{"formula": "gas-phase dissociation AlMe(OMe) → AlMe + OCH3", "xc": "ωB97M-V//ωB97X-D3(BJ)", "remark": "not checked against measurements", "energy required to break the bond at T = 0 K [eV]": 3.19}
{"formula": "gas-phase dissociation SnMe(OH)3 → SnMe(OH)2 + OH", "xc": "r2SCAN-D4//ωB97X-D3(BJ)", "remark": "not checked against measurements", "energy required to break the bond at T = 0 K [eV]": 3.73}
{"formula": "gas-phase dissociation Cu(OtBu) → Cu + OtBu", "xc": "r2SCAN-D4//ωB97X-D3(BJ)", "remark": "not checked against measurements", "energy required to break the bond at T = 0 K [eV]": 2.65}
{"formula": "gas-phase dissociation AlMe2(CF3) → AlMe2 + CF3", "xc": "B2GP-PLYP-D3(BJ)//ωB97X-D3(BJ)", "remark": "not checked against measurements", "energy required to break the bond at T = 0 K [eV]": 3.48}
{"formula": "the gas-phase dissociation PHEt → PH + C2H5", "xc": "r2SCAN-D4//ωB97X-D3(BJ)", "remark": "not checked against measurements", "energy required to break the bond at T = 0 K [eV]": 2.58}
{"formula": "vapor-phase elimination of atomic O from OsOF to give OsF", "xc": "r2SCAN-D4//ωB97X-D3(BJ)", "remark": "not checked against measurements; includes a large, rough spin-orbit shift", "energy required to break the bond at T = 0 K [eV]": 5.95}
{"formula": "the gas-phase dissociation ZrCl2(OH) → ZrCl2 + OH", "xc": "PBE0-D3(BJ)//ωB97X-D3(BJ)", "remark": "not checked against measurements", "energy required to break the bond at T = 0 K [eV]": 5.54}
{"formula": "the gas-phase dissociation TaCl4(NC4H8) → TaCl3(NC4H8) + Cl", "case": "ligand: pyrrolidino", "xc": "B2GP-PLYP-D3(BJ)//ωB97X-D3(BJ)", "remark": "not checked against measurements", "energy required to break the bond at T = 0 K [eV]": 4.03}